* tetragonal AlGeTaO6 (space group P4_2nm, tetragonal), +3% uniaxial deformation along [001], cell otherwise fixed: HSE06 hybrid DFT computed band gap 3.56 eV
* orthorhombic Pb3MgSe2Te2 (space group Cmm2, orthorhombic), fixed MgHg3Se2Te2 cell: DFT-LDA computed band gap 0.00 eV